Computed values

In₃PSb₂ in I4̄m2 was studied in SevenNet-0 (machine-learned potential), where its lowest q = 0 optical phonon frequency ν_opt (minus sign if imaginary) equals 40.91 1/cm.
Within WC, NbTa₃ in Cmmm is found to have a lowest q = 0 optical phonon frequency ν_opt (minus sign if imaginary) of 66.36 1/cm.
Within GFN1-xTB (tight binding), zincblende InP (-1% (001) biaxial strain) is found to have a lowest q = 0 optical phonon frequency ν_opt (minus sign if imaginary) of 336.7 1/cm.
YNbSe4 in P-6m2 was studied in PBE+D3(BJ), where its lowest q = 0 optical phonon frequency ν_opt (minus sign if imaginary) equals 11.69 1/cm.
Within PET-MAD-S 1.6 (machine-learned potential), AgLaI₄ in Pmc2₁ is found to have a lowest q = 0 optical phonon frequency ν_opt (minus sign if imaginary) of 11.12 1/cm.
Within PBE+D3(BJ), W₃S₅Se in Cm is found to have a lowest q = 0 optical phonon frequency ν_opt (minus sign if imaginary) of 131.0 1/cm.
AuGaSTe in Aem2 was studied in PET-OMat-S (machine-learned potential), where its lowest q = 0 optical phonon frequency ν_opt (minus sign if imaginary) equals -35.40 1/cm.
HfZrTi₂O₈ in P2 was studied in DFT-PBEsol, where its lowest q = 0 optical phonon frequency ν_opt (minus sign if imaginary) equals 108.3 1/cm, its ε∞ (isotropic average) equals 5.357 and its static refractive index n(0) averaged over directions equals 2.315.